DFT results

monoclinic B2 F8 Mg1 (space group #12) by SevenNet-l3i5+D3(BJ) (machine-learned potential) (remark: without LO-TO splitting) → top optical phonon 1212 cm⁻¹
Cu2Sb-type MnAlGe by r²SCAN → density of states within about 0.4 eV of the Fermi level 0.353 states/eV per atom, spin polarisation near the Fermi level 32.88 %, largest spin moment on one atom 2.638 μB [experiment: ordered moment 1.7 μB (Cu2Sb type, for Mn, M(I) site)]